1. monoclinic ZrO2(-111) hydroxylated to 4.5 bridging OH nm⁻², ordered monolayer of the silanetriol C18H40O3Si (O-H* + R-Si(OH)3 → O-Si(OH)2R* + H2O, R = octadecyl), coverage 2.25 molecules nm⁻², 1 per surface cell: rev-vdW-DF2 (remark: this kind of calculation missed its lab check; the silanes aren't cross-linked; protons moved, so the layer isn't quite the equation's product; includes a rearrangement of the surface) d_SAM (top uncoated-surface atom to top adsorbate atom, excl. H) 10.7 Å
2. silicon, Pt_Si–As_Si complex, minimum-energy configuration at every charge state: DD-r2SCAN lowest eigenvalue of the elastic dipole tensor in charge state 0 (positive for lattice expansion) -8.0 eV, intermediate eigenvalue of the elastic dipole tensor in charge state 0 (positive for lattice expansion) -0.4 eV, elastic dipole tensor, max. principal value (q = 0, > 0 for expansion) 9.3 eV
3. baddeleyite-type hafnia, In_Hf–In_Hf complex, charge -1, spin 1/2, about C1 symmetry, nucleus: O with 2 Hf at 2.01 to 2.04 Å and 1 In at 2.22 Å, 2.74 Å from the atom with the most spin: PBEsol on HSE06 geometries (remark: this charge is never the stable one) isotropic hyperfine parameter a for ¹⁷O -4.59 MHz, anisotropic part b of the ¹⁷O hyperfine interaction (A∥ = a_iso + 2b) -13.0 MHz, nuclear quadrupole coupling constant of ¹⁷O 0.74 MHz, spin-up minus spin-down electron count in the atom's Voronoi cell 0.083 electrons
4. adsorbed Ru monomer at a type-B step (triangular microfacet) on Re(0001): transition-state theory on RPBE with r2SCAN+rVV10's prefactor (remark: the same calculation in r2SCAN+rVV10 missed its lab check on barriers) rate constant k(25 °C) per path for terrace hops 61000 s⁻¹, rate constant k(100 °C) per path for terrace hops 2.3e+06 s⁻¹, rate constant k(250 °C) per path for terrace hops 1.4e+08 s⁻¹, rate constant k(400 °C) per path for terrace hops 1.4e+09 s⁻¹
5. sublimation 1/2 Ca2(iPr-guan)4(s) → CaC18H40N6(g), hypothetical molecular crystal isostructural with its strontium counterpart, space group P-1, 2 formula units per primitive cell: r2SCAN+rVV10//rev-vdW-DF2 (remark: the same calculation in rev-vdW-DF2 missed its lab check on differences between like compounds) static-lattice sublimation energy 197.7 kJ/mol, enthalpy of sublimation at 298 K, estimated as the static sublimation energy minus 2RT 192.7 kJ/mol
6. aqueous Si-O scission with HF as the etching species (SiH2(GeH3)-OH cluster for SiGe), associative pathway, 3 additional explicit waters, etchant concentration 1 mol/L: PBE0-D3(BJ)/SMD//B3LYP-D4 (remark: this method missed its lab check) ΔG of the reactant complex vs. separated reactants (25 °C) 17.0 kJ/mol, free energy of intermediate 1 (adduct) at 25 °C with respect to the separated reactants 55.4 kJ/mol, G(INT2, adduct) − G(separated reactants) at 25 °C 13.1 kJ/mol, relative free energy of the product complex (PC) at 25 °C, with the sum of the isolated reactants set to zero 14.5 kJ/mol
7. zinc-blende Si0.5Ge0.5, F_i–P_Si complex, an ordered alloy, charge 0, Cs symmetry, local vibrational mode: the 5th highest of 7, in a phonon gap: DFT-r2SCAN kinetic energy distribution (KED) fraction for the F atom in the defect 0.46, kinetic energy fraction of the mode localized on a Si neighbor at 1.83 Å from the defect F 0.23, fraction of the mode's kinetic energy on a nearby Ge atom (larger contribution of 2 such atoms) 0.09, kinetic energy fraction of the mode localized on a Ge neighbor at 2.46 Å from the defect P 0.04, kinetic energy distribution (KED) fraction for the P atom in the defect 0.02, fraction of the mode's kinetic energy on a nearby Ge atom (smaller contribution of 2 such atoms) 0.02
8. interstitial O in amorphous Ga-Zn oxide (Ga:Zn = 1:2), at a site where it rests at charge 0 as a peroxide ion, with O bonded to Ga at 1.97 Å, Zn at 2.29 Å, and O bonded to Zn at 2.05 Å, Ga at 2.11 Å, Zn at 2.21 Å: HISS (remark: a learned potential made the glass; not checked against measurements, and a related check on crystals missed; a single hole may be bound too weakly; one site in one model) correlation energy U -1.29 eV
9. wurtzite AlN (P63mc), Ti on Al's site next to interstitial H, charge +1, spin 1/2, about Cs symmetry, nucleus: Al with 4 N at 1.87 to 1.89 Å, 3.16 Å from the atom with the most spin, mean of 2 alike: DFT-HSE06 (remark: this charge is never the stable one; the isotropic part lacks core polarization) isotropic hyperfine parameter a for ²⁷Al 11.9 MHz, ²⁷Al anisotropic hyperfine constant b (A∥ = a + 2b) 1.03 MHz
10. Mg3CdTe4 (P-43m), B on Mg's site, an ordered alloy: r2SCAN+rVV10 (remark: this charge state isn't settled) boron Bader net charge at a total defect charge of +1 0.15 e, boron Bader net charge at a total defect charge of -1 -0.36 e
11. AlN (wurtzite), Zn content 16.7% and Hf content 16.7% of cation sites, (0001) film biaxially strained by -2%, one Al32Zn8Hf8N48 SQS, P reversal in 48 f.u., lowest path found, path unconstrained: DFT-r2SCAN (remark: not checked against measurements) energy barrier for polarization reversal 69.6 meV per formula unit
12. thermal ALD of TaN on N-terminated ε-TaN(10-11) from Ta(CH3)3Cl2, then NH3, then H2, doses: 10 Pa for 2 s then 100 Pa for 10 s then 100 Pa for 10 s, with 5 s purges: a mean-field microkinetic model on optB88-vdW//rev-vdW-DF2 (worse than guessing on published processes) (remark: this model missed its lab check; the model lacks some of a nitride's states, so a lack of growth may be false; growth from the precursor alone may be false; the model has no sink for the precursor's carbon, so any that stays limits growth; self-limited growth; the amount may depend on the film's assumed reach) net GPC (N, 400 °C) 2.5 atoms/nm², net GPC (Ta, 400 °C) 2.0 atoms/nm²